[r2SCAN+rVV10] Fe_4/α-cristobalite SiO2(101), F coverage 4.9 per nm², unreacted adsorbed state (remark: this method missed its lab check; rests on an intact structure that is metastable against reacting with the surface): relative energy of the upright or heaped isomer with respect to the flat-lying isomer = -1.06 eV
[r2SCAN+rVV10] 6-atom In cluster on CH3-terminated Si(111), with one CH3 per top-layer Si atom, unreacted adsorbed state (remark: this method missed its lab check; may include a change of the surface itself): relative energy of the upright or heaped isomer with respect to the flat-lying isomer = -0.34 eV
[rev-vdW-DF2] adsorbed Ag2 cluster on the basal plane of monolayer 1T-SnS2, unreacted adsorbed state (remark: the same calculation in r2SCAN+rVV10 missed its lab check): relative energy of the upright or heaped isomer with respect to the flat-lying isomer = 0.33 eV
[RPBE] adsorbed nickel cluster of 5 atoms on clean RuO2(110), unreacted adsorbed state (remark: the same calculation in r2SCAN+rVV10 missed its lab check; the slab's magnetism may be an artefact): relative energy of the upright or heaped isomer with respect to the flat-lying isomer = -1.10 eV
[PBEsol] In4 cluster adsorbed on monolayer MoSe2, unreacted adsorbed state (remark: the same calculation in r2SCAN+rVV10 missed its lab check): relative energy of the upright or heaped isomer with respect to the flat-lying isomer = 0.58 eV
[rev-vdW-DF2] adsorbed Zn2 cluster on the basal plane of monolayer 1T-HfS2, unreacted adsorbed state (remark: the same calculation in r2SCAN+rVV10 missed its lab check): relative energy of the upright or heaped isomer with respect to the flat-lying isomer = 0.13 eV
[rev-vdW-DF2] Au_3/TiO2(110) (rutile, clean surface), unreacted adsorbed state (remark: the same calculation in r2SCAN+rVV10 missed its lab check; depends on the slab's thickness): relative energy of the upright or heaped isomer with respect to the flat-lying isomer = -0.28 eV
[HSE06+D3(BJ)//r2SCAN+rVV10] a 4-atom Sn cluster on bare GaAs(110), unreacted with the surface (remark: the same calculation in r2SCAN+rVV10 missed its lab check; the flat form isn't level): relative energy of the upright or heaped isomer with respect to the flat-lying isomer = 0.22 eV
[rev-vdW-DF2] supported Ti_6 cluster on bare m-HfO2(-111), unreacted adsorbed state (remark: the same calculation in r2SCAN+rVV10 missed its lab check; rests on an intact structure that is metastable against reacting with the surface; the flat form isn't level): relative energy of the upright or heaped isomer with respect to the flat-lying isomer = -1.02 eV
[HSE06+D3(BJ)//r2SCAN+rVV10] Co4 cluster adsorbed on clean alpha-MoO3(010), unreacted adsorbed state (remark: the same calculation in r2SCAN+rVV10 missed its lab check; may include a change of the surface itself; an atom lies within the surface; the program warned about an electronic state; the flat form isn't level): relative energy of the upright or heaped isomer with respect to the flat-lying isomer = -0.05 eV
[PBEsol] 6-atom Pd cluster on bare β-Si3N4(0001), unreacted adsorbed state (remark: the same calculation in r2SCAN+rVV10 missed its lab check; a larger cell may hold a lower, longer shape; the surface is metastable, as it has a lower form; the flat form isn't level): relative energy of the upright or heaped isomer with respect to the flat-lying isomer = 1.72 eV
[r2SCAN+rVV10] a 3-atom W cluster on bare hexagonal La2O3(0001), unreacted with the surface (remark: this method missed its lab check): relative energy of the upright or heaped isomer with respect to the flat-lying isomer = 1.99 eV